* glassy Ga₂O₃, O atom (bonded to 3 Ga; 3.22 Å from the defect) at an O vacancy (charge +2; the missing O was bonded to 3 Ga; nearest metals Ga at 2.0 Å, Ga at 2.2 Å, Ga at 2.6 Å, Ga at 3.1 Å and Ga at 3.4 Å): LAK on r²SCAN geometries (remark: such values missed their lab check; a learned potential made the glass) quadrupole coupling C_Q of ¹⁷O 5.74 MHz
* HfZrO₄ [Pc, No. 7], silicon at the hafnium position adjacent to tungsten at the hafnium position (Si_Hf–W_Hf), an ordered alloy, in its lowest form at each charge: HSE06 hybrid DFT (remark: not checked against measurements) change in formation energy at a hydrostatic volume change of -1.5% (charge +2, Fermi level at the valence band top) -101 meV, change in formation energy at -1% strain under uniaxial stress along [100] (charge +2, Fermi level at the valence band top) 109 meV, change in formation energy at +1% strain under uniaxial stress along [100] (charge +2, Fermi level at the valence band top) -133 meV
* reaction MoHCp(CO)3* → MoH(CO)3* + (Cp)* on Mo(110) precovered with 9.1 NH per nm², 1.75 nm² cell: harmonic transition-state theory on r²SCAN+rVV10//rev-vdW-DF2 (remark: the same calculation in rev-vdW-DF2 missed its lab check on clean surfaces' barriers; the layer has a lower arrangement that the search missed; the barrier may be far too high, as the path may not begin at the reactant's lowest pose; only an estimate, as no saddle converged; may be too fast, as any rise to the separated fragments isn't counted) log10 of the reaction probability per collision from the gas (300 °C, if the layer doesn't block it) 0.0
* oxygen vacancy in amorphous In–Zn–O (In:Zn = 5:1), 174-atom sample no. 7: HSE06 (relaxed in HSE06) + transition-state theory with r²SCAN prefactors (remark: a learned potential made the glass; not checked against measurements; corrected for the glass's own relaxation) log10 of the defect's diffusivity in cm²/s (charge +2, at 100 °C) -13.2, log10 of the defect's diffusivity in cm²/s (charge +2, at 200 °C) -10.7
* adsorbed 4-atom Bi cluster on hydroxylated monoclinic-phase HfO₂(1̄11) carrying 2.3 terminal and 2.3 bridging OH per nm², lowest form found, unreacted with the surface: DFT (PBEsol) (remark: the same calculation in r2SCAN+rVV10 missed its lab check) binding energy per atom against isolated adatoms (positive if bound) 1.79 eV, energy to detach one atom as an isolated adatom 2.89 eV, binding energy per atom against free atoms (positive if bound) 2.51 eV, energy to split into adsorbed clusters of 2 and 2 atoms 2.36 eV
* aqueous cleavage of the Si-H bond of SiH(CH3)2-H (a cluster model of hydrogen-rich SiC or SiCO) by HF, 3 further explicit waters, etchant at 1 mol/L, direct path with no adduct: B3LYP-D4/C-PCM (remark: this method missed its lab check) Gibbs energy rise at 25 °C (between the two points that set ωB97M-V's barrier) 122.3 kJ/mol
* decomposition of adsorbed Pt(CH₃)(CO)₂ to adsorbed Pt(CO)₂ and adsorbed CH₃ on the Pt(111) surface: harmonic transition-state theory on optB88-vdW//rev-vdW-DF2 (remark: the same calculation in rev-vdW-DF2 missed its lab check on barriers; a ligand is bound by another atom than usual; the barrier may be too low, as DFT didn't follow the whole path; an earlier saddle may be higher) log10 of the forward rate constant in s⁻¹ (200 °C) 8.6, log10 of the forward rate constant in s⁻¹ (300 °C) 9.4, log10 of the forward rate constant in s⁻¹ (400 °C) 10.0
* gaseous ZrBr, name: zirconium monobromide: binary-encounter-Bethe (BEB) theory on G0W0 levels//ωB97X-D3(BJ) (remark: not checked against measurements; a ground state's spin is unsure) electron-impact ionization rate coefficient (Maxwellian electrons, kT = 2 eV) 1.9e-15 m³/s, electron-impact ionization rate coefficient (Maxwellian electrons, kT = 3 eV) 9.1e-15 m³/s, electron-impact ionization rate coefficient (Maxwellian electrons, kT = 5 eV) 3.7e-14 m³/s, electron-impact ionization rate coefficient (Maxwellian electrons, kT = 10 eV) 1.3e-13 m³/s
* a-Ga-Zn-O (cation ratio Ga:Zn = 1:5), O atom (bonded to 1 Ga and 2 Zn; 2.43 Å from the defect) at an O vacancy (charge +2; the missing O was bonded to 4 Zn; nearest metals Zn at 2.0 Å, Zn at 2.2 Å, Zn at 2.6 Å, Zn at 2.9 Å and Zn at 3.3 Å): HSE06 on r²SCAN geometries (remark: such values missed their lab check; a learned potential made the glass) quadrupole coupling C_Q of ¹⁷O 4.72 MHz
* cobalt substituting for ruthenium at the Σ9 (221)[11̄0] symmetric tilt grain boundary in CsCl-type RuAl, substituting for Ru 2.9 Å from the boundary plane, one solute atom per 0.80 nm²: r2SCAN meta-GGA (remark: not checked against measurements) segregation energy from a substitutional site in bulk RuAl (negative if bound) -0.18 eV
* amorphous mixed oxide of indium, gallium and zinc in the atomic proportions 3:2:1, O atom (bonded to 3 In and 1 Zn at 1.97 to 2.17 Å), defect-free, quenched sample 8: r2SCAN meta-GGA (remark: such values missed their lab check; a learned potential made the glass; the sign means little, as η is near 1) quadrupole coupling C_Q of ¹⁷O 2.83 MHz, field-gradient asymmetry η 0.95
* zinc-blende InP, oxygen at the phosphorus position adjacent to oxygen at the phosphorus position (O_P–O_P), charge +2, C2v symmetry, local vibrational mode: the 5th highest of 6, shared by the defect's O and O, in a phonon gap: r2SCAN meta-GGA (remark: the structure may be metastable in r2SCAN) share of the mode's kinetic energy (on one of the defect's two O) 0.41, share of the mode's kinetic energy (on the other of the defect's two O) 0.40, share of the mode's kinetic energy (on an In 2.22 Å from the defect's O, the highest in share of 4 such) 0.03, share of the mode's kinetic energy (on an In 2.22 Å from the defect's O, the 2nd highest in share of 4 such) 0.03, share of the mode's kinetic energy (on an In 2.22 Å from the defect's O, the 3rd highest in share of 4 such) 0.03, share of the mode's kinetic energy (on an In 2.22 Å from the defect's O, the 4th highest in share of 4 such) 0.03
* B4 ZnO, silver at the zinc position adjacent to magnesium at the zinc position (Ag_Zn–Mg_Zn), charge 0, spin 1/2, about C1 symmetry, nucleus: O with 1 Mg at 1.92 Å, 2 Zn at 1.97 to 1.99 Å and 1 Ag at 2.09 Å, 2.09 Å from the atom with the most spin: r²SCAN on HSE06 geometries (remark: in a test radical the isotropic part was over 25% off the all-electron value) isotropic ¹⁷O hyperfine coupling a -23.9 MHz, axial ¹⁷O hyperfine coupling b (A∥ = a + 2b) -22.7 MHz
* a-In-Zn-O (cation ratio In:Zn = 2:1), O atom (bonded to 3 In and 1 Zn; 2.97 Å from the defect) at interstitial H (charge -1; as a hydroxyl; nearest metals Zn at 2.4 Å, Zn at 2.6 Å, In at 2.7 Å, In at 2.8 Å and In at 2.8 Å): r2SCAN meta-GGA (remark: such values missed their lab check; a learned potential made the glass; it may ionize in a larger cell; metals trap two of the electrons, and in HSE06 such forms are almost never as stable as charge +1) quadrupole coupling C_Q of ¹⁷O 2.65 MHz, field-gradient asymmetry η 0.65
* C interstitial (C_i) near the interface, nitrided SiO₂ on 4H-SiC polar faces, 1.2 Å into the amorphous SiO2 from interface 1, the Si face, (0001), of 4H-SiC against nitrided SiO2, bonded to 1 C + 1 H at charge +2, bonded to 1 C + 1 H + 2 Si at charge -2: HSE06 hybrid DFT (remark: one site in one model; the defect moves or rebonds away from this site) net spin moment (charge state +2) 0.00 μB, length of the C atom's shortest bond, to H (charge state +2) 1.065 Å, intrinsic atomic orbital (IAO) charge of the C atom (charge state +2) -0.12 e
* Si(100)-(2×1) with two Br atoms per dimer, one at each end, C atom (in CH3; bonded to 3 H, and to Si of the surface) of reacted AlMe2Cl (split into CH3AlBrCl (with Br from the slab, with no bond to the surface) and CH3 (on Si)), coverage 0.85 per nm²: PBEsol ΔSCF on r²SCAN+rVV10 geometries (remark: not checked against measurements; other products may be lower) core-level C 1s binding-energy shift (relative to C bonded to 3 H and Al in gaseous AlMe2Cl) -1.39 eV
* Sn diffusion along the (10-12)[1-210] symmetric tilt grain boundary in hcp Ru: r2SCAN meta-GGA (remark: this method missed its lab check) segregation energy from its most stable site in bulk Ru (negative if bound) -0.50 eV
* a single Sb adatom on bare TiN(111), ending in Ti: transition-state theory on r²SCAN+rVV10 with rev-vdW-DF2's prefactor (remark: this method missed its lab check on barriers; the program warned about an electronic state; the slab's magnetism may be an artefact) rate per path of hopping in the easiest direction (25 °C) 5.3e+09 s⁻¹, rate per path of hopping in the easiest direction (100 °C) 1.6e+10 s⁻¹, rate per path of hopping in the easiest direction (250 °C) 5.6e+10 s⁻¹
* a-Si:H supercell of composition H₁₂Si₁₀₈ (hydrogen atomic fraction 10%), reaction Si-H + CH3OH → Si-OCH3 + H2 of one molecule with one Si-H bond, at one 1.5 Å bond picked as typical, with the attacked Si bonded to H at 1.50, Si at 2.33, Si at 2.35 and Si at 2.48 Å, and the leaving H to 1 Si: r²SCAN on r²SCAN+rVV10 geometries (remark: not checked against measurements; a learned potential made the glass; some cells of the glass have a lower form) energy of the molecule beside the bond before it reacts (relative to the free gas and the empty glass) 0.18 eV
* amorphous-state ZrF₄, reaction Zr* + 4 F* + 3 C2H6(g) → Zr vacancy + ZrF(C2H5)3(g) + 3 HF(g) at a top Zr atom (originally bonded to 6 F), 1.39 nm² cell: HSE06-D3(BJ)//r²SCAN+rVV10 (remark: r2SCAN+rVV10 missed its lab check on which materials etch; one site of one small amorphous model) overall reaction energy per atom removed 10.01 eV
* substitutional N on the O site near the interface of Al₂O₃ on Al₀.₂₅Ga₀.₇₅N(0001), 1.7 Å into the amorphous Al2O3 from interface 2, the N face, (000-1), of Al0.25Ga0.75N against Al2O3, at a site bonded to 3 Al: HISS (remark: one site in one model; includes a wider rearrangement of the stack; not converged with the cell's size; the same calculation in HSE06 missed its lab check) effective correlation energy U (charge +2) 1.28 eV, effective correlation energy U (charge +1) -0.78 eV
* amorphous HfO2 on amorphous In3GaZn2O8, Hf atom (bonded to 6 O at 1.98 to 2.30 Å; 3.4 Å from the defect's centre; at the interface) at an O vacancy with added 2 H (charge +4; 0.7 Å into the amorphous HfO2 from the interface) in a stack: HSE06 ΔSCF (remark: atoms' shifts narrowly missed their lab check; one small model of the interface; includes a wider rearrangement of the stack; the passivant doesn't stay bonded at the defect; the frozen core made Hf's shifts 21% too large in test molecules) core-level Hf 4f binding-energy shift (relative to the mean line inside the amorphous HfO2 without the defect) 0.55 eV
* NiSi(010) (clean surface, Pnma indexing, b = shortest axis), C atom (bonded to 3 H and Al; one of 2 alike) of intact adsorbed AlHMe2, coverage 0.89 per nm²: r²SCAN on r²SCAN+rVV10 geometries (remark: the thin slab distorts; the surface is metastable, as it has a lower form; partly dissociated, with a bond stretched by over 18%; at best metastable, as a reacted form is lower) Bader charge of C (ground state) -0.62 e, Bader charge of C (with the core hole, counting its charge) -1.35 e, adsorbate's gain of Bader electrons with the core hole (which overstates the charge transfer) 0.34, range of the initial-state C 1s shifts over the like atoms (highest less lowest) 0.08 eV
* grain boundary diffusion of Ru along the Σ7 (321)[1̄11] symmetric tilt boundary in fcc Rh: DFT (PBEsol) (remark: the same calculation in r2SCAN missed its lab check; not relaxed in its magnetic state) segregation energy from its most stable site in bulk Rh (negative if bound) -0.03 eV